Calculated properties

La6As2TeSe3 (C2/m) by r2SCAN+rVV10 → density of states at the Fermi level 0.42 per eV per atom
ZrRuIr2 (P4/mmm) by r²SCAN → density of states at the Fermi level 1.02 per eV per atom
Sn<sub>3</sub>WNb<sub>12</sub> (Pmmm) by r²SCAN → density of states at the Fermi level 0.84 per eV per atom
AlZn<sub>6</sub>Ca<sub>2</sub> (P-3m1) by r²SCAN → density of states at the Fermi level 0.37 per eV per atom
Mg5ZrPd4 (P4/mmm) by r²SCAN → density of states at the Fermi level 0.41 per eV per atom
RuMg<sub>2</sub>Ca (Cmcm) by r²SCAN → density of states at the Fermi level 0.44 per eV per atom
In<sub>6</sub>Ba<sub>2</sub>Ge<sub>3</sub> (P-62m) by r²SCAN → density of states at the Fermi level 0.46 per eV per atom
Co2Rh5Ir3 (C2/m) by r²SCAN → density of states at the Fermi level 1.12 per eV per atom